Simulation summary

compound & symmetry & case & functional & remark & result \\
\hline
cubic LiBa$_2$OsO$_6$ & No. 225 & - & r2SCAN & - & exothermicity of the CO$_2$ uptake reaction 1.23 eV per molecule; first-step gravimetric CO$_2$ capacity 18.1 % \\
double perovskite Ba$_2$LuNbO$_6$ & - & - & r2SCAN & - & exothermicity of the CO$_2$ uptake reaction 1.60 eV per molecule; first-step gravimetric CO$_2$ capacity 13.8 % \\
rhombohedral NaSr$_3$BiO$_6$ & No. 167 & - & r2SCAN & - & exothermicity of the CO$_2$ uptake reaction 2.13 eV per molecule; first-step gravimetric CO$_2$ capacity 14.9 % \\
double perovskite Sr$_2$YbRuO$_6$ & - & - & r2SCAN & - & exothermicity of the CO$_2$ uptake reaction 1.61 eV per molecule; first-step gravimetric CO$_2$ capacity 13.4 % \\
monoclinic Ba$_2$LuPuO$_6$ & No. 12 & - & r2SCAN & - & exothermicity of the CO$_2$ uptake reaction 1.91 eV per molecule; first-step gravimetric CO$_2$ capacity 8.4 % \\
Ba2InTaO6 & Fm-3m & - & r2SCAN & - & exothermicity of the CO$_2$ uptake reaction 1.43 eV per molecule; first-step gravimetric CO$_2$ capacity 9.9 % \\
monoclinic Ba$_2$SrMoO$_6$ & No. 14 & species: CO2 & r2SCAN & - & exothermicity of the CO$_2$ uptake reaction 2.34 eV per molecule; first-step gravimetric CO$_2$ capacity 15.9 % \\
rhombohedral Ba$_2$CrNbO$_6$ & No. 166 & - & r2SCAN & the crystal is unstable & exothermicity of the CO$_2$ uptake reaction 2.07 eV per molecule \\
cubic Ba$_2$RhNbO$_6$ & No. 225 & - & r2SCAN & - & exothermicity of the CO$_2$ uptake reaction 1.39 eV per molecule; first-step gravimetric CO$_2$ capacity 11.7 % \\
Sr3Zr2O7 & I4/mmm & species: CO2 H2O & r2SCAN & - & exothermicity of the CO$_2$ uptake reaction 2.47 eV per molecule; first-step gravimetric CO$_2$ capacity 7.9 %; exothermicity of the H$_2$O uptake reaction 1.42 eV per molecule; first-step gravimetric H$_2$O capacity 3.2 % \\
double perovskite Ba$_2$MgOsO$_6$ & - & - & r2SCAN & - & exothermicity of the CO$_2$ uptake reaction 1.25 eV per molecule; first-step gravimetric CO$_2$ capacity 15.0 % \\